Calculated properties

YCo2Ga5 in Immm / r²SCAN / formation energy -0.35 eV/atom
KMgVCl6 in C2/c / r2SCAN+U+rVV10 / local magnetic moment on V 1.75 Bohr magnetons